Simulation summary

We ran PBE on PdAsSe (P213) and found that its net magnetic moment is 0.00 μB/atom.